Mo(CO)6 adsorbed on a full inhibitor layer of C6H6 (bound by C6H6 → C6H5* + ½ H2; 2.6 per nm²) on Mo (110), bare (1.54 nm² surface unit cell) was studied in r2SCAN+rVV10 (remark: it binds more strongly between the inhibitors), where its d(O_mol···H_inh), shortest equals 2.57 angstrom, its z-position of the precursor Mo relative to the top heavy atom of the undisturbed layer equals 3.8 angstrom and its net Bader charge on the adsorbed molecule equals -0.04 e.